DFT results

[PBEsol] Nb3Ti2N5 (C2/m), (001) slab, 19.4 Å thick: work function = 3.28 eV
[HSE06] PtIrLa3 (C2/m): density of states within about 0.4 eV of the Fermi level = 0.581 states/eV per atom